First-principles data

[HSE06 on r2SCAN geometries] amorphous InGaZnO_x (In/Ga/Zn molar ratio 5/1/6), In atom (bonded to 7 O; 3.90 Å from the defect) at an O vacancy (charge 0; the missing O was bonded to 1 In and 3 Zn; nearest metals In at 1.5 Å, Zn at 1.5 Å, Zn at 2.4 Å, Zn at 2.9 Å and In at 3.5 Å) (remark: such values missed their lab check, which had only other elements; a learned potential made the glass; it may ionize in a larger cell): nuclear quadrupole interaction constant C_Q(¹¹⁵In) = 184 MHz
[LAK on r2SCAN geometries] In-Ga-O in the amorphous phase (In:Ga at. ratio 3:1), In atom (bonded to 6 O; 3.43 Å from the defect) at an O vacancy holding two H (charge +2; as one H on metal and a hydroxyl; the missing O was bonded to 3 In; nearest metals In at 1.8 Å, In at 2.2 Å, In at 2.3 Å, In at 3.7 Å and In at 3.7 Å) (remark: such values missed their lab check, which had only other elements; a learned potential made the glass): nuclear quadrupole interaction constant C_Q(¹¹⁵In) = 174 MHz